Simulation summary

Calculations on Rb2HgSnTe4 [I-42m, No. 121] with strained cells' stresses (r2SCAN) yield a longitudinal modulus C_L as entered in AMSET of 30 GPa.

With r²SCAN, we obtain for IrB3 [P63/mmc] a bulk modulus B of 299 GPa.

Calculations on the (110) surface of Pr2PdGa7 [P-4m2, No. 115] with GGA-PBEsol yield an E_surf of 1.04 J/m2.

Calculations on FeNb3S6 [P6322] with r²SCAN yield a bulk modulus B of 83 GPa.